Calculated properties

With WC, we obtain for tetragonal ordered Ba1.5Sr0.5ZrSnO6 (space group I4mm, No. 107) (remark: doubtful: it includes the strain energy of another functional's geometry) a mixing energy relative to Ba2ZrSnO6 and Sr2ZrSnO6 in the P4/mmm structure of 0.525 meV/atom.